{"compound": "Rh3SnB", "space_group": "Pm-3m", "system": "(100) surface", "method": "r2SCAN meta-GGA", "surface energy [J/m²]": 1.5}